First-principles data

DFT-LDA gives Na4CdHgSn2Se8 in P-42m (remark: doubtful: it includes the strain energy of another functional's geometry) a formation energy from the elements of -0.64 eV/atom.

HSE06 hybrid DFT gives a TiGeO4(100) slab in I-4m2 (7.4 Å film) a computed direct band gap of 4.967 eV.

MACE-MPA-0 (machine-learned potential) gives the neutral point defect V_{Ga} (site 1 of 5) in InGa5AlAs7 in R3m (42-atom cell, from the pure elements) a defect formation enthalpy ΔH_f of 2.68 eV.

HSE06 hybrid DFT gives the point defect P_{Se} (site 1 of 2) in CdZn5S4Se2 in Pm (1 in 4) a computed largest spacing between adjacent energy levels near the Fermi level of 2.251 eV and a computed electronic gap between occupied and empty levels of 0.000 eV.

TM predicts that the point defect As_{Se} (site 1 of 4) in Sn3Ge5Se5Te3 in Cm (1 in 10) (remark: doubtful: it includes the strain energy of another functional's geometry) has an energy of substitution of 1.25 eV.

r2SCAN meta-GGA gives YbCo2 in Fd-3m a DOS within ~0.4 eV of E_F of 2.228 states/eV per atom, a DOS spin polarization near E_F of -74.60 % and a highest spin moment of any atom of 1.726 Bohr magnetons.

r2SCAN meta-GGA predicts that the (11-20) surface of CdHgSSe in P3m1 (6.3 Å film) has an electron affinity (EA) of 4.17 eV.

r2SCAN meta-GGA predicts that the neutral point defect Cu_{Al} in Cu4Al3 in R-3 (28-atom cell) has an average displacement of first-nearest-neighbor atoms away from the defect site of -0.010 Å and a largest displacement magnitude among host-lattice atoms of 0.075 Å.

DFT (PBEsol) predicts that Na substituting for Ti (8-fold site) in Ti5Ge3 in P63/mcm (1 in 20) has an energy of substitution of 3.05 eV.

HSE06 hybrid DFT predicts that the neutral point defect V_{Ga} in GaAl4BN6 in P3 (72-atom cell) has an average displacement of first-nearest-neighbor atoms away from the defect site of 0.211 Å and a largest displacement magnitude among host-lattice atoms of 0.266 Å.

AM05 gives the point defect Sn_{Pt} in L12 Pt3Al (1 in 24) (remark: doubtful: it includes the strain energy of another functional's geometry) an energy of substitution of -0.10 eV.

DFT (PBEsol) gives YRhZn3Cd in R3m a formation energy from the elements of -0.38 eV/atom.